When Sb(Te) (next to 2 Ti and 1 Zr) in monoclinic TiZrSe3Te in Pm (1 in 4) is calculated with SevenNet-0 (machine-learned potential) (remark: doubtful: it includes the strain energy of another functional's geometry), the substitution energy is 0.95 eV. When Ir substituting for Rh in CaAgRhH6 in F-43m (1 in 4) is calculated with WC (remark: doubtful: it includes the strain energy of another functional's geometry), the substitution energy is -0.38 eV. When Bi substituting for Zn (site 4 of 5) in 15R-ZnS in R3m (1 in 15) is calculated with MS1 (remark: doubtful: it includes the strain energy of another functional's geometry), the substitution energy is 3.29 eV. We ran DFT-r2SCAN on Ti(Nb) in A15 triniobium aluminide (1 in 24) and found that its substitution energy is -0.11 eV. We ran PET-OMat-S+D3(BJ) (machine-learned potential) on Zn(Cd) (next to 4 Se) in monoclinic HgCd4S3Se2 in Cm (1 in 12) and found that its substitution energy is -0.24 eV. We ran DFT-HSE06 on As substituting for Ge in BaAuAl2Ge in I4mm (1 in 5) and found that its substitution energy is -0.50 eV. We ran vdW-DF3-opt1 on Te(As) in monoclinic Zn2Si2P3As in C2 (1 in 4) and found that its substitution energy is 1.30 eV. When Ge(Ga) in tetragonal Ga2SiS in I-42d (1 in 20) is calculated with vdW-DF2 (remark: doubtful: it includes the strain energy of another functional's geometry), the substitution energy is 1.28 eV. We ran r2SCAN+rVV10 on As substituting for Se in Sr2Mn2OSe2F2 in I4/mmm (1 in 8) (remark: doubtful: it includes the strain energy of another functional's geometry) and found that its substitution energy is 1.81 eV. We ran DFT-HSE06 on Sn(Nb) in orthorhombic NbLa3O7 in C222_1 (1 in 4) and found that its substitution energy is 6.43 eV. When Sn substituting for Hf in Ba3ScHf2O9 in P-3m1 (1 in 4) is calculated with DFT-r2SCAN (remark: doubtful: two programs disagree under PBEsol), the substitution energy is 5.71 eV. When Te(Sb) in monoclinic Ga3NPSb in C2 (1 in 5) is calculated with r2SCAN+SOC, the substitution energy is -0.32 eV. We ran DFT-r2SCAN on Hg(Al) (site 1 of 2) in triclinic Al2Ga3BAs6 in P1 (1 in 4) and found that its substitution energy is 2.15 eV. We ran DFT-r2SCAN on Ba substituting for La in CsRbLa2O4 in P-6m2 (1 in 8) and found that its substitution energy is 4.44 eV. When Sb(Cu) in NiAs-type CuSn (1 in 16) is calculated with DFT-r2SCAN, the substitution energy is 1.34 eV. When Cd(Mg) (next to 8 Au and 6 Mg) in tetragonal Au5YMg4 in P4/mmm (1 in 16) is calculated with DFT (LDA) (remark: doubtful: it includes the strain energy of another functional's geometry), the substitution energy is 0.80 eV. When Bi(Te) (site 3 of 3) in 1T'-tantalum ditelluride in C2/m (1 in 18) is calculated with vdW-DF-cx (remark: doubtful: it includes the strain energy of another functional's geometry), the substitution energy is 1.20 eV. When Bi substituting for Si in Mg2Pd3Si in R-3m (1 in 4) is calculated with PET-OMat-S (machine-learned potential), the substitution energy is 1.81 eV. We ran PET-OMat-S (machine-learned potential) on Te(Se) (next to 3 Ag, 1 Bi and 2 Sb) in orthorhombic BiAg2SbSe4 in Imma (1 in 16) and found that its substitution energy is 0.24 eV. We ran mBEEF on V substituting for Ti (site 2 of 2) in Ti4GaC2Se in P-6m2 (1 in 16) (remark: doubtful: it includes the strain energy of another functional's geometry) and found that its substitution energy is 0.69 eV. When Cd(Nb) in CuAu-type IrNb (1 in 16) is calculated with SevenNet-0 (machine-learned potential), the substitution energy is 1.00 eV. We ran MACE-MPA-0 (machine-learned potential) on Pd substituting for Si (12-fold site) in TiSi2 in C2/c (1 in 20) and found that its substitution energy is 0.05 eV. When S(N) (site 4 of 4) in rhombohedral AlGa3N4 in R3m (1 in 16) is calculated with DFT (LDA) (remark: doubtful: it includes the strain energy of another functional's geometry), the substitution energy is 2.98 eV. We ran MACE-MPA-0 (machine-learned potential) on Hg substituting for Cu in Sr2CuZn2Sb3 in P63/mmc (1 in 6) and found that its substitution energy is 0.34 eV. We ran optB88-vdW on Zn(In) in hexagonal In3Hf10Sb3 in P-62m (1 in 6) (remark: doubtful: it includes the strain energy of another functional's geometry) and found that its substitution energy is -0.22 eV. When Sn(Ge) in rutile germanium dioxide (1 in 16) is calculated with DFT-r2SCAN, the substitution energy is 0.45 eV. When Mo substituting for W in NbWCr2 in P4/mmm (1 in 8) is calculated with SevenNet-l3i5 (machine-learned potential), the substitution energy is 0.03 eV. When Cl(C) in vanadium aluminum carbide MAX phase in P6_3/mmc (1 in 8) is calculated with DFT-r2SCAN, the substitution energy is 3.63 eV. We ran r2SCAN+D3(BJ)-ATM on Hf substituting for La in LaLuO3 in Pnma (1 in 8) and found that its substitution energy is 3.27 eV. When Co(Si) (site 2 of 7) in triclinic Ge7Si7C2 in P1 (1 in 14) is calculated with DFT-HSE06 (remark: doubtful: it includes the strain energy of another functional's geometry), the substitution energy is 1.14 eV. We ran PET-OMat-S (machine-learned potential) on As substituting for Se (8-fold site) in ZrSe2 in P4/nmm (1 in 16) and found that its substitution energy is 0.82 eV. We ran DFT-PBEsol on Li(Ga) (14-fold site) in cubic Ga3CoSc in Pm-3m (1 in 18) and found that its substitution energy is -0.18 eV.